Calculated properties

Formula  Symmetry  Functional  Calculated E_g (direct) [eV]
Ac2GdLaO6  C2/m  r2SCAN  3.97
CeTh2O6  I4/mmm  HSE06  3.44
PaAcO4  R-3m  HSE06  5.18
TlInCl2  Fm-3m  HSE06  2.12